At the r2SCAN meta-GGA level, La7Pt2Ge2 (Imm2) shows a ΔEf of -0.8 eV/atom. At the r2SCAN meta-GGA level, InSbS4 (Imma) shows a ΔEf of -0.4 eV/atom. According to r2SCAN meta-GGA, ZrTi₄Ga₂ (Cmmm) has a ΔEf of -0.3 eV/atom. At the r²SCAN+U level, CuMg₃₀MnO₃₂ (P4/mmm) shows a ΔEf of -2.9 eV/atom. At the r2SCAN meta-GGA level, YScNi₂ (Fm3̄m) shows a ΔEf of -0.4 eV/atom. According to r2SCAN meta-GGA, La₂IrPd (P2₁/m) has a ΔEf of -0.9 eV/atom. According to r2SCAN meta-GGA, C1b MgAgAs has a ΔEf of -0.4 eV/atom. At the r²SCAN+rVV10 level, C₁₄H₉BrOS (P2₁) shows a ΔEf of 0.0 eV/atom. According to r2SCAN meta-GGA, Sc₁₄ZrTi (Amm2) has a ΔEf of 0.0 eV/atom. At the r2SCAN meta-GGA level, NiPt₅Zn₂ (Pbam) shows a ΔEf of -0.4 eV/atom. At the r²SCAN+U level, MnGaAlO₄ (Cmcm) shows a ΔEf of -2.5 eV/atom. According to r2SCAN meta-GGA, La₂Ni₃Si₂ (C2/m) has a ΔEf of -0.6 eV/atom. According to r²SCAN+U, FeCr2TiO6 (P1) has a ΔEf of -2.5 eV/atom. At the r2SCAN meta-GGA level, Ac3AlVS7 (P63) shows a ΔEf of -2.1 eV/atom. According to r2SCAN meta-GGA, Na₃AuO₂ (Ibam) has a ΔEf of -1.2 eV/atom. At the r2SCAN meta-GGA level, YbCr₂Al₂₀ (Fd3̄m) shows a ΔEf of -0.1 eV/atom. According to r2SCAN meta-GGA, YBiO4 (P21/c) has a ΔEf of -2.2 eV/atom. At the r2SCAN meta-GGA level, Er₁₂Re₅C₁₅ (P6̄2m) shows a ΔEf of -0.5 eV/atom. According to r²SCAN+rVV10, YBi₂Cu₂O₄Te₂ (I4/mmm) has a ΔEf of -1.5 eV/atom. At the r2SCAN meta-GGA level, CaAuGa2Al (Imm2) shows a ΔEf of -0.6 eV/atom. According to r2SCAN meta-GGA, antiperovskite La₃PbC has a ΔEf of -0.6 eV/atom. According to r2SCAN meta-GGA, Y2Sc2Ge2C (I4/mmm) has a ΔEf of -1.0 eV/atom. At the r2SCAN meta-GGA level, HfTiMn₂ (P4/mmm) shows a ΔEf of 0.0 eV/atom. At the r²SCAN+rVV10 level, BaAgBSe₃ (C2/m) shows a ΔEf of -0.9 eV/atom.